Computed values

formula	space group	functional	remark	mixing enthalpy with respect to Amm2 Sc2PtCdZn2 and Amm2 Sc2PdCdZn2 [meV/atom]
Sc4PdPtCd2Zn4	Cm	DFT (PBE)	doubtful: it includes the strain energy of another functional's geometry	0.390